rev-vdW-DF2 on r2SCAN+rVV10 geometries gives the reaction Si-O + NH3 → Si-NH2 + H-O of one molecule with one Si-O bond in amorphous SiOₓ with x = 1.75 (modelled as Si40O70) (at one 1.61 Å bond picked as typical, with the attacked Si bonded to 4 O, and the leaving O to 2 Si at an angle of 142° to the bond) (remark: barely checked against measurements; the glass is a bond-switching model; other bonds change too; probably about 0.2 eV too low, to judge by coupled cluster on molecules; includes the molecule's move from another atom, where it may react more easily) an activation barrier (from the molecule's lowest state beside the bond) of 2.12 eV.